Formula	Space group	System	Functional	Remark	Result
amorphous gallium-zinc oxide (1:1 Ga:Zn)	-	O atom (bonded to 4 Zn; 2.67 Å from the defect) at interstitial H (charge -1; as H on metal; nearest metals Ga at 1.5 Å, Zn at 2.1 Å, Ga at 2.7 Å, Zn at 2.9 Å and Ga at 3.1 Å)	HSE06 on r2SCAN geometries	such values missed their lab check; a learned potential made the glass; usually not the lowest form at this charge	¹⁷O C_Q 3.27 MHz
amorphous indium-zinc oxide (1:3 In:Zn)	-	O atom (bonded to 1 In and 3 Zn at 1.96 to 2.18 Å), undefected host, quenched structure no. 7	r2SCAN with semicore states	such values missed their lab check; a learned potential made the glass	¹⁷O C_Q -2.19 MHz
zircon-type ZrSiO4	-	Zr vacancy, M_tot = 1 μ_B at q = +1, M_tot = 0 μ_B at q = 0	DFT-r2SCAN	the spin is unsure; from an extrapolated curve; such values missed their lab check	relaxation energy in charge state +1, from the equilibrium geometry of charge state 0 0.64 eV; Huang-Rhys parameter for charge state +1, from the relaxed geometry of charge state 0 13
Mo(CO)6(ads) → Mo(CO)5(ads) + CO(ads) on Mo(321)	-	-	r2SCAN+rVV10//rev-vdW-DF2	the same calculation in rev-vdW-DF2 missed its lab check; the top lies below the separated reactants or products	barrier height from the adsorbed reactant to the transition state -0.01 eV; E_TS − E(gas-phase reactant) -5.97 eV
fluorinated monoclinic HfO2(001), with 7.6 bridging F per nm²	-	surface Hf atom (bonded to 4 O, 2 F and H; 1.1 Å below the adsorbate-free surface's top heavy atom) beside intact adsorbed Si2H6, coverage 0.95 per nm²	r2SCAN ΔSCF on r2SCAN+rVV10 geometries	its lab check passed, but had no case like this; one of several forms of this termination; the surface is metastable, as it has a lower form; its calibration, in a metal, may not carry over; less sure for a transition metal in a compound	E_B(Hf 4f7/2) (adsorbate-free surface E_vac = 0, calibrated to one experimental line) 22.66 eV
single S_N substitution 4.8 Å below the N-terminated (10-11) surface of ε-TaN	-	-	BEEF-vdW on rescaled rev-vdW-DF2 geometries	the same calculation in rev-vdW-DF2 missed its lab check on pure metals	substitution energy (S taken from gaseous H2S minus H2, N returned to gaseous NH3 minus 3/2 H2) 2.70 eV
aqueous acid attack by H3O⁺ on cluster-modeled InN (In(OH)F(H2O)-NHIn(OH)2(H2O)) with hydrolytic In-N bond rupture	-	3 additional explicit water molecules, 1 M etchant, hydrolysis	r2SCAN-D4/SMD//B3LYP-D4	this method missed its lab check; the change with temperature is unreliable; the metal has fewer neighbors than in many solids, so may react far more easily than its film; the metal may hold too few waters; ωB97M-V's barriers on metals are below measured ones; forms with a further bridge, which can be much lower, were left out	base-10 logarithm of the per-bond Eyring rate in s⁻¹ at 80 °C and an etchant concentration of 1 mol L⁻¹ 1.8; base-10 logarithm of the per-bond Eyring rate in s⁻¹ at 160 °C and an etchant concentration of 1 mol L⁻¹ 3.7
single Mo adatom on the Al(111) surface whose outermost layer is one-quarter Ag	-	-	transition-state theory on r2SCAN+rVV10	not checked against measurements; the adatom is metastable, as it's lower once it enters or rearranges the surface; functionals disagree on its spin; the added element's arrangement is assumed; the prefactor is assumed, and may be tenfold off	single-path rate of place exchange between adatom and surface atom at 25 °C 0.77 s⁻¹; single-path rate of place exchange between adatom and surface atom at 100 °C 280 s⁻¹; single-path rate of place exchange between adatom and surface atom at 250 °C 220000 s⁻¹; single-path rate of place exchange between adatom and surface atom at 400 °C 9.2e+06 s⁻¹
parallel bilayer WSi2N4, stacking halfway between AbBcBbA BcCaCcB and AbBcBbA CaAbAaC (sites lettered from the bottom, anions in capitals)	-	biaxial strain ε = +4%, site order: bottom to top, uppercase = anion	DFT (LDA)	not checked against measurements	E_rel vs. AbBcBbA BcCaCcB stacking 15.39 meV per unit cell; perpendicular distance between facing atomic planes of neighbouring layers 3.078 angstrom
wurtzite CdSe	No. 186	Cd-site Re	r2SCAN+rVV10	the spin is unsure	number of unpaired spins in charge state +3 2; number of unpaired spins in charge state +1 0.0; number of unpaired spins in charge state 0 5; Re local moment for q = +3 (PAW sphere) 1.40 Bohr magnetons; Re local moment for q = 0 (PAW sphere) 3.70 Bohr magnetons
(111)B-oriented GaAs with a clean 2×2 surface	-	neutral Se atom on As's site, surface supercell of 1.66 nm²	RPBE//r2SCAN+rVV10	r2SCAN+rVV10 missed its lab check; includes a rearrangement of the surface	segregation energy from the fifth atomic layer to a top-layer site that bears an adatom (negative if favourable) -0.33 eV
bixbyite In2O3	-	In-site Mg adjacent to O-site N, defect charge +1, C1 point symmetry	DFT-r2SCAN	-	N-O bond distance at the defect site 1.383 angstrom; average Mg–O bond length over 2 bonds to the defect Mg 2.020 angstrom; net spin magnetic moment 1 Bohr magnetons